According to SOGGA, Hg3Zn3Se4Te2 (P3m1) (+3% biaxial strain in the (0001) plane) has an energy relative to the unstrained structure of 12.77 meV/atom and an average of the two in-plane principal stresses (tension taken as positive) of 2.529 GPa.